First-principles data

When an H atom (neighbours Zn at 1.59 Å (which has 3 O), Zn at 1.88 Å (4 O); nearest O at 2.56 and 2.62 Å) at an O vacancy holding one H (charge 0; as H on metal; the missing O was bonded to 4 Zn; nearest metals Zn at 1.9 Å, Zn at 1.9 Å, Zn at 2.2 Å, Zn at 2.7 Å and Zn at 2.9 Å) in non-crystalline Ga-Zn oxide of metal composition Ga:Zn = 1:5 is calculated with HSE06 on r2SCAN geometries (remark: not checked against measurements; a learned potential made the glass; it may ionize in a larger cell; this form is never the stable one in HSE06), the isotropic ¹H hyperfine coupling is 50.3 MHz, the principal ¹H hyperfine value (smallest in size) is 46.1 MHz, the principal ¹H hyperfine value (middle in size) is 46.4 MHz and the principal ¹H hyperfine value (largest in size) is 58.4 MHz.
When an H atom (neighbours Ga at 1.59 Å (which has 3 O), Zn at 1.72 Å (4 O); nearest O at 2.29 and 2.48 Å) at an O vacancy with one H 4.0 Å away (charge 0; as H on metal; the missing O was bonded to 1 Ga and 3 Zn; the metals nearest to the vacant site are Zn at 1.6 Å, Zn at 1.7 Å, Zn at 1.8 Å, Zn at 3.5 Å and Zn at 3.5 Å) in amorphous oxide with a metal composition of In:Ga:Zn = 1:3:6 is calculated with LAK on r2SCAN geometries (remark: not checked against measurements; a learned potential made the glass; this form is never the stable one in HSE06), the isotropic ¹H hyperfine coupling is 13.9 MHz, the principal ¹H hyperfine value (smallest in size) is 12.4 MHz, the principal ¹H hyperfine value (middle in size) is 12.7 MHz and the principal ¹H hyperfine value (largest in size) is 16.5 MHz.
We ran LAK on r2SCAN geometries on an H atom (neighbours Ga at 1.59 Å (which has 4 O), Ga at 1.74 Å (3 O); nearest O at 2.39 and 2.49 Å) at an O vacancy holding one H (charge 0; as H on metal; the missing O was bonded to 1 In and 2 Ga; nearest metals Ga at 1.7 Å, Ga at 1.7 Å, Zn at 2.9 Å, In at 3.4 Å and Zn at 3.5 Å) in amorphous InGaZnO₄ quenched at 270 K/ps (remark: not checked against measurements; a learned potential made the glass; this form is never the stable one in HSE06) and found that its isotropic ¹H hyperfine coupling is 2.4 MHz, its principal ¹H hyperfine value (smallest in size) is 1.4 MHz, its principal ¹H hyperfine value (middle in size) is 1.8 MHz and its principal ¹H hyperfine value (largest in size) is 4.0 MHz.
When an H atom (neighbours Zn at 1.69 Å (which has 3 O), Ga at 1.70 Å (3 O); nearest O at 2.59 and 2.82 Å) at an O vacancy holding one H (charge 0; as H on metal; the missing O was bonded to 2 Ga and 2 Zn; nearest metals Zn at 1.8 Å, Ga at 2.1 Å, Zn at 2.6 Å, Ga at 2.8 Å and Zn at 3.1 Å) in non-crystalline Ga-Zn oxide of metal composition Ga:Zn = 1:1 is calculated with HSE06 on r2SCAN geometries (remark: not checked against measurements; a learned potential made the glass; it may ionize in a larger cell; this form is never the stable one in HSE06), the isotropic ¹H hyperfine coupling is 7.8 MHz, the principal ¹H hyperfine value (smallest in size) is 7.1 MHz, the principal ¹H hyperfine value (middle in size) is 7.3 MHz and the principal ¹H hyperfine value (largest in size) is 9.1 MHz.